DFT results

| compound | symmetry | functional | result |
|---|---|---|---|
| TaNb6W | P4/mmm | r²SCAN | Ta 5d orbital occupancy per atom 3.9; centre of gravity of the occupied Ta 5d states with respect to the Fermi energy -1.62 eV; Nb 4d orbital occupancy per atom 4.3; centre of gravity of the occupied Nb 4d states with respect to the Fermi energy -1.74 eV; W 5d orbital occupancy per atom 4.9; centre of gravity of the occupied W 5d states with respect to the Fermi energy -1.87 eV |
| Nb2Fe3Si | P63/mmc | r²SCAN | logarithmic derivative of the magnetic moment with respect to volume 1.94; B 179 GPa |
| BaSrSi | Pnma | r²SCAN | hull distance 62 meV/atom; cohesive energy E_c 3.25 eV/atom; crystallographic density D_x 3.85 g/cm^3 |
| AgCuBr2 | Cm | r2SCAN+rVV10 shifted to the HSE06 gap | refractive index in the long-wavelength limit 2.07; optical dielectric constant 4.27; refractive index at 589 nm 2.15; long-wavelength birefringence 0.066; Δn(589 nm) 0.078; direct absorption edge (α = 1 μm⁻¹) 2.66 eV |
| LaNiRhZn | R3m | r²SCAN | volume 19.2 Å³ per atom |
| La3NiAl3Sn2 | P-62m | r²SCAN | λ at the reflectance dip 530 nm; reflectance at the dip 49 % |
| NpH2Br8 | C2/m | r2SCAN+rVV10 | magnetic moment 0.00 Bohr magnetons per atom |
| Hf4Co3Al16 | P4/mmm | r²SCAN | perceptual lightness L* 78; CIELAB a* 2; colour coordinate b* 3; chroma (C*_ab) 3 |